Compound	Space group	System	Method	Remark	Result	experiment
ordered Ba0.5Sr0.5Se0.75Te0.25	Pmmm	-	HSE06 hybrid DFT	-	lattice constant a 4.658 angstrom; lattice parameter b 6.551 angstrom; c 9.345 angstrom; crystallographic density D_x 4.742 g/cm3; ⟨d_NN⟩ 3.251 angstrom; distance from barium to the closest atom in its first coordination shell 3.214 angstrom	-
Ga6 S3 Se2 Te1	P3m1	-	HSE06+D3	-	lattice constant a 3.727 angstrom; c 24.39 angstrom; crystallographic density D_x 4.528 g/cm3; ⟨d_NN⟩ 2.418 angstrom	-
F2 Xe1	I4/mmm	-	HSE06+D3	-	lattice constant a 4.393 angstrom; c 7.153 angstrom; crystallographic density D_x 4.074 g/cm3; ⟨d_NN⟩ 1.995 angstrom; distance from xenon to the closest atom in its first coordination shell 1.995 angstrom; longest center-to-vertex distance in the Xe coordination polyhedron 1.995 angstrom	a = 4.315, c = 6.995 Å (body-centered tetragonal), density = 4.32 g/cm³ (tetragonal, calculated from crystal structure)
TiMnCo6	P4/mmm	+1.5% biaxial strain in the (001) plane	DFT (PBEsol)	doubtful	lattice constant a 3.518 angstrom; c 6.942 angstrom; crystallographic density D_x 8.819 g/cm3; ⟨d_NN⟩ 2.432 angstrom; distance from cobalt to the closest atom in its first coordination shell 2.413 angstrom; longest center-to-vertex distance in the Co coordination polyhedron 2.531 angstrom	-